Simulation summary

At the r2SCAN + T-matrix and Boltzmann transport level, Fe_i in cubic diamond (C) (charge +1, 1 unpaired electron, no free-carrier scattering) (remark: this method missed its lab check on dopants that give free carriers; leaves out scattering by the defect's spin or reorientation) shows a defect concentration for a 10% reduction in lattice thermal conductivity at 300 K of 8.6e+17 per cm³ and a defect concentration for a 50% reduction in lattice thermal conductivity at 300 K of 1.1e+19 per cm³.
According to PBEsol (partly with r2SCAN force constants) + T-matrix and Boltzmann transport, Ti_In in ZB InAs (charge +1, no free-carrier scattering) (remark: the same calculation in r2SCAN missed its lab check on dopants that give free carriers; the defect's scattering is probably a little low; the host's gap nearly or wholly closes in this functional) has a defect concentration for a 10% reduction in lattice thermal conductivity at 300 K of 1.2e+19 per cm³ and a defect concentration for a 50% reduction in lattice thermal conductivity at 300 K of 1.9e+20 per cm³.
According to PBEsol (partly with r2SCAN force constants) + T-matrix and Boltzmann transport, Zn_C in 4H-SiC (4H polytype, hexagonal (h) C site, charge +1, 3 unpaired electrons, no free-carrier scattering, averaged over directions) (remark: the same calculation in r2SCAN missed its lab check on dopants that give free carriers; the defect's scattering is probably a little low; leaves out scattering by the defect's spin or reorientation; from a small supercell, whose images affect the defect strongly) has a defect concentration for a 10% reduction in lattice thermal conductivity at 300 K of 1.4e+18 per cm³ and a defect concentration for a 50% reduction in lattice thermal conductivity at 300 K of 4.3e+19 per cm³.
At the PBEsol (partly with r2SCAN force constants) + T-matrix and Boltzmann transport level, Hf_Ga in ZnInGaO4 in R3m (ordered model, charge +1, no free-carrier scattering, averaged over directions) (remark: the same calculation in r2SCAN missed its lab check on dopants that give free carriers; the defect's scattering is probably a little low; the real, disordered material conducts heat much less well) shows a defect concentration for a 10% reduction in lattice thermal conductivity at 300 K of 6e+19 per cm³.